DFT results

- tetragonal Fe<sub>5</sub>Si (P4/mmm): r2SCAN bandwidth of hyperbolic dispersion 0.00 eV, mean imaginary dielectric constant ε₂ due to interband transitions at wavelengths of 800 to 2500 nm 42
- orthorhombic Ba<sub>2</sub>MnTeSe<sub>2</sub> (Pnma): r2SCAN+rVV10 Pugh ratio (K/G) 1.83, longitudinal wave speed c<sub>L</sub> 3.58 km s⁻¹, v<sub>t</sub> 2.01 km s⁻¹, mean sound velocity v<sub>m</sub> 2.24 km s⁻¹, Debye temp. 210 K, minimal lattice thermal conductivity (k<sub>min</sub>) 0.42 W/m-K